DFT results

PdBaTe (P-6m2)
functional: PET-MAD-S 1.6 (machine-learned potential)
atomic volume: 29.5 Å³/atom

In2Sr3O6 (I4/mmm)
functional: SevenNet-0 (machine-learned potential)
lowest zone-centre optic mode frequency (negative when imaginary): -81.52 cm-1

NiAs-type MgS (P63/mmc)
functional: HSE06
theoretical band gap Eg: 4.44 eV

NaAgGa2S2Te2 (C2)
functional: HSE06
B0: 35 GPa

YAuOS (R-3m)
functional: GAM
density of electronic states g(E) within roughly 0.2 eV on either side of the Fermi level: 0.105 states/eV per atom

laitakarite (Bi4Se3) (R-3m), +1% biaxial strain in the (0001) plane
functional: GFN1-xTB (tight binding)
lowest zone-centre optic mode frequency (negative when imaginary): 25.77 cm-1

ScMo5 (P4/mmm)
functional: TPSS
density of electronic states g(E) within roughly 0.2 eV on either side of the Fermi level: 0.765 states/eV per atom

Fe5W3 (P4/mmm), at 1.5 GPa
functional: EAM (force field)
remark: without LO-TO splitting
ω_max(Γ): 269 cm-1

Pd5MgAs (P4/mmm)
functional: PBEsol+SOC
remark: doubtful: it includes the strain energy of another functional's geometry
formation energy: -0.51 eV atom⁻¹

Al3AgY4 (Pmmm), on the lattice of Sc4AgAl3
functional: rev-vdW-DF2
theoretical band gap Eg: 0.00 eV

SnRh2Fe (I4/mmm)
functional: PBEsol
remark: not the ground state
net magnetization: 0.00 μB/atom
experimental value: saturation moment per atom 0.925 μB (tetragonally distorted Heusler, 4.2 K)

SnCd2S3 (Immm)
functional: rev-vdW-DF2
atomic volume: 22.4 Å³/atom